Calculated properties

aqueous Si-N bond scission in Si(NH₂)₃-NHSi(NH₂)₃ (a cluster representing silicon nitride) by HF in the presence of H₃O⁺, associative route in 1 M pre-associated etchant with 3 extra explicit solvent waters; ωB97M-V/SMD//B3LYP-D4 (remark: this method missed its lab check; in ωB97M-V/SMD it lies below a neighboring minimum, so is no barrier from that side); Gibbs energy of the sixth transition state relative to the separated reactants (H transfer, 25 °C): -127.2 kJ/mol